Within LDA, a substitutional nitrogen impurity at the oxygen site (site 11 of 12) in Al₁₅Fe₉O₃₂ in No. 12 (site fraction 1/32) (remark: not the ground state) is found to have a density of states within about 0.4 eV of the Fermi energy of 0.479 states/eV per atom, a spin polarisation in the vicinity of the Fermi level of -95.79 %, a total spin magnetic moment of the cell of 37.98 μ_B and a largest on-site spin moment of 3.756 μ_B. The (110) facet of SrSiAs₂ in No. 122 (5.0 Å slab) was studied in PBEsol+D3(BJ) (remark: doubtful: it includes the strain energy of another functional's geometry), where its surface energy per unit area equals 0.85 J/m². A neutral lead-on-sulfur antisite (site 1 of 3) in ordered PbS₀.₈₇₅Se₀.₁₂₅ in No. 65 (periodic cell with 32 atoms) was studied in LDA, where its total spin magnetic moment of the cell equals 0.002 μ_B and its largest on-site spin moment equals 0.000 μ_B. A neutral palladium-on-zinc antisite in ZnPd₃Ca₂ in No. 166 (24-atom cell, chemical potentials of the pure elements) was studied in optB88-vdW (remark: doubtful: it includes the strain energy of another functional's geometry), where its defect formation enthalpy ΔHf equals 0.07 eV. Within r2SCAN, AlGa₈Ni₆ in No. 148 is found to have a ΔHf of -0.45 eV per atom. Al₃GaB₄N₈ in No. 8 was studied in r2SCAN, where its lattice parameter a equals 19.23 angstrom, its lattice parameter b equals 2.844 angstrom and its unit-cell parameter c equals 4.981 angstrom. A neutral missing magnesium atom (site 1 of 3) in BiRh₆Mg₅ in No. 12 (periodic cell with 36 atoms) was studied in LDA, where its density of states within about 0.4 eV of the Fermi energy equals 0.517 states/eV per atom. SnRbCl₂I in No. 2 was studied in LDA (remark: doubtful: it includes the strain energy of another functional's geometry), where its ΔHf equals -1.41 eV per atom. An atomically thin sheet of ScBr₃ was studied in LDA, where its electron affinity χ equals 4.39 eV. Within r2SCAN, the (100) facet of GaCuPt₂Sr in No. 119 (8.3 Å slab) is found to have a mean nearest-neighbour distance of 2.610 angstrom, a geometric slab thickness excluding atomic radii of 6.298 angstrom and a smallest interatomic separation of 2.454 angstrom. Within LDA, a slab cut parallel to the (111) plane of Al₂Ir₆B (thickness: approx. 9 Å, indexing: ordered cell, substitution: In for outermost Al) is found to have a density of states within about 0.2 eV of the Fermi energy of 0.872 states/eV per atom. The (110) facet of AlInSc₂N₄ in No. 99 (4.5 Å slab) was studied in r2SCAN, where its surface energy per unit area equals 1.06 J/m². Within r2SCAN, the (001) facet of Ru₂WTa₃ in No. 74 (6.7 Å slab) is found to have a mean nearest-neighbour distance of 2.685 angstrom, a geometric slab thickness excluding atomic radii of 4.458 angstrom and a smallest interatomic separation of 2.620 angstrom. ZnHg₄SeTe₄ in No. 82 was studied in HSE06, where its theoretical largest gap near EF equals 0.280 eV and its theoretical E_gap (HOMO-LUMO) equals 0.280 eV. A substitutional gold impurity at the silicon site (6-fold site) in benitoite-type BaSi₄O₉ (site fraction 1/8) was studied in HSE06+SOC, where its theoretical largest gap near EF equals 2.319 eV, its theoretical E_gap (HOMO-LUMO) equals 2.244 eV, its total spin magnetic moment of the cell equals 0.975 μ_B, its largest on-site spin moment equals 0.427 μ_B and its largest orbital moment magnitude on any atom equals 0.149 μ_B. A substitutional zirconium impurity at the hafnium site in HfGe₂ in No. 153 (site fraction 1/9) was studied in PBEsol, where its substitution energy E_sub equals -0.27 eV. Within PET-MAD-S 1.6 (machine-learned potential), LiP in No. 14 is found to have a ΔHf of -0.62 eV per atom. Within LDA, HfZr2PtAuNiAl3 in Imm2 is found to have a density of states within about 0.4 eV of the Fermi energy of 0.569 states/eV per atom. The (101) facet of AlCuSe₂ in No. 84 (12.5 Å slab) was studied in HSE06, where its theoretical min. direct gap equals 3.521 eV. Experiment gives bulk AlCuSe2 (I-42d) a band gap of 2.7 eV. Within MACE-MPA-0 (machine-learned potential), PbSbO₂I in No. 63 (remark: without LO-TO splitting) is found to have a top zone-centre optical mode of 516 1/cm. Within r2SCAN+rVV10, the (100) surface of marcasite-type NiSe2 in Pnnm (4.8 Å film) is found to have a vacuum work function of 5.03 eV. A neutral missing gallium atom in GaNi₃Pt₄ in No. 12 (periodic cell with 32 atoms) was studied in PBEsol, where its average nearest-neighbor outward relaxation at the defect site equals -0.040 angstrom and its displacement d_max of the most displaced host atom equals 0.048 angstrom. Within r2SCAN, a substitutional silicon impurity at the aluminum site in AlGa₂PAs₂ in No. 5 (site fraction 1/6) (remark: doubtful) is found to have a substitution energy E_sub of 2.05 eV. Ag₃AuMg in No. 15 was studied in r2SCAN, where its lattice parameter a equals 4.059 angstrom, its lattice parameter b equals 21.08 angstrom and its unit-cell parameter c equals 4.050 angstrom. Within vdW-DF2, a neutral missing cesium atom in RhKCs₂F₆ in No. 225 (40-atom cell, chemical potentials of the pure elements) (remark: doubtful: it includes the strain energy of another functional's geometry) is found to have a defect formation enthalpy ΔHf of 4.78 eV. A neutral missing platinum atom in ZnNiPtHf in No. 216 (32-atom cell, chemical potentials of the pure elements) was studied in MACE-MPA-0 (machine-learned potential), where its defect formation enthalpy ΔHf equals 2.06 eV. Within BLYP, the (100) facet of RuLaNAs in No. 129 (6.1 Å slab) (remark: doubtful: it includes the strain energy of another functional's geometry) is found to have a surface energy per unit area of 1.02 J/m². Ni₅Mo in No. 216 was studied in PBEsol, where its B0 equals 251 GPa. A neutral missing chromium atom in Au₃Cr in No. 139 (periodic cell with 32 atoms) was studied in r2SCAN, where its density of states within about 0.4 eV of the Fermi energy equals 0.302 states/eV per atom, its spin polarisation in the vicinity of the Fermi level equals -2.24 %, its total spin magnetic moment of the cell equals 4.675 μ_B and its largest on-site spin moment equals 3.991 μ_B. A substitutional aluminum impurity at the tantalum site in TaSi₂ in No. 151 (site fraction 1/9) was studied in r2SCAN+SOC (remark: doubtful: the average over energy may be far from the value at the Fermi level itself, and can even change the other way), where its density of states within about 0.4 eV of the Fermi energy equals 0.265 states/eV per atom. Within r2SCAN, the (110) facet of AlRh₂Ta in No. 123 (10.2 Å slab) is found to have a density of states within about 0.2 eV of the Fermi energy of 0.642 states/eV per atom. Within OFR2, a substitutional lithium impurity at the magnesium site in W₂MgO₆ in No. 31 (site fraction 1/4) (remark: doubtful: it includes the strain energy of another functional's geometry) is found to have a substitution energy E_sub of -0.21 eV.